First-principles data

Sn5O6 (space group P21/c) by HSE06 => computed lowest direct bandgap 2.16 eV, computed band gap in the presence of spin-orbit coupling 1.74 eV
triclinic Ba$_{4}$Pt$_{3}$O$_{9}$ (space group P1) by HSE06 => computed lowest direct bandgap 3.51 eV
SiBr2F2 (space group C2/c) by HSE06 => computed lowest direct bandgap 6.28 eV, computed band gap in the presence of spin-orbit coupling 6.14 eV
cubic CaTiO3 (space group Pm-3m) by HSE06 => computed lowest direct bandgap 3.93 eV, crystal density 3.98 g/cc, energy relative to competing phases 58 meV/atom; vs expt.: CaTiO3 (Pnma): density = 4.1 g/cm³ (293 K); CaTiO3 (orthorhombic perovskite, Pnma): smallest direct gap = 3.5 eV (Gamma-Gamma, approximate)